PBEsol+D3 predicts that AlBN<sub>2</sub> (space group P-4m2, tetragonal) ((100) in-plane biaxial strain of +2%, no out-of-plane cell relaxation) (remark: doubtful) has a reciprocal of the direction-averaged inverse hole effective mass of 0.725 m0.
PBE gives phi-In<sub>2</sub>Ag (space group I4/mcm, tetragonal) (-0.8% isotropic strain within the (001) plane) (remark: doubtful: the k-mesh, or the interpolation on it, may be too coarse) a density of states N(E) averaged over approximately E<sub>F</sub> ± 0.2 eV of 0.406 states/eV per atom, an elastic strain energy of 0.758 meV/atom and an average in-plane stress (tensile positive) of -0.785 GPa.
Stillinger-Weber (force field) predicts that ordered HgSe<sub>0.8</sub>Te<sub>0.2</sub> (space group I-4m2, tetragonal) (-2% uniaxial deformation along [001]) has an elastic strain energy of 1.290 meV/atom and a uniaxial stress (tension positive) of -0.699 GPa.
GFN1-xTB (tight binding) predicts that ordered Hf<sub>0.25</sub>Ti<sub>0.75</sub>O<sub>2</sub> (space group Cmmm, orthorhombic) (+3% isotropic strain within the (010) plane) has a reciprocal of the direction-averaged inverse hole effective mass of 0.815 m0, an elastic strain energy of 17.91 meV/atom and an average in-plane stress (tensile positive) of 9.189 GPa.
HSE06@PBE gives MgZnTe2 (space group P3m1) a calculated VBM–CBM gap of 1.97 eV.
r2SCAN predicts that SnGeSi<sub>2</sub>O<sub>8</sub> (space group P1, triclinic) (+3% isotropic strain within the (001) plane) has a maximum distance from Ge to its first-shell neighbors of 1.755 angstrom and a strain along the (001) plane normal of -1.440 %.
PBE gives Ta<sub>2</sub>O<sub>5</sub> (tantalum(V) oxide) (space group Pbam, orthorhombic) an E − E(I4/mmm) of -55.32 meV/atom.
PBE predicts that Zr<sub>2</sub>HfSiO<sub>8</sub> (space group Pmm2, orthorhombic) has a calculated VBM–CBM gap of 1.64 eV.
PBE gives Cu<sub>2</sub>CaO<sub>2</sub> (space group I4<sub>1</sub>/amd, tetragonal) (under uniaxial strain of +1.6% in the [110] direction, other dimensions fixed) (remark: doubtful) a uniaxial stress (tension positive) of 1.408 GPa.
PBEsol predicts that CdSnO3 (space group C2/m) (remark: doubtful) has a reciprocal of the direction-averaged inverse hole effective mass of 1.317 m0.
r2SCAN predicts that TaAs (space group I41md) (-1.5% biaxial strain in the (110) plane) has an elastic strain energy of 10.98 meV/atom and an average in-plane stress (tensile positive) of -6.892 GPa.
HSE06@PBE predicts that Hf<sub>3</sub>Si<sub>3</sub>N<sub>8</sub> (space group Pm, monoclinic) has a calculated VBM–CBM gap of 3.55 eV.